Formula & Space group & System & Method & Substitutional energy [eV] \\
\hline
chalcopyrite CuGaTe2 & I-42d & Pb substituting for Cu, under +2% of biaxial strain in the (001) plane, 1 in 8 & SevenNet-l3i5 (machine-learned potential) & 0.5 \\